DFT results

When AuTe2I in Pmma, no. 51 (under biaxial strain of +3% in the (010) plane) is calculated with r2SCAN, the longest Au bond length in the first coordination shell is 2.713 angstrom and the ε<sub>zz</sub> (z normal to the (010) plane) is -1.418 %.